Simulation summary

r²SCAN run on Si vacancy near the interface of SiO2 on 4H-SiC(11-20), distance to interface 2: 6.8 Å, within 4H-SiC, site coordination: 4 C (remark: one site in one model; one charge is only metastable; the same calculation in HSE06 missed its lab check) finished: (-3/-4) charge transition level above the VBM of 4H-SiC = 2.85 eV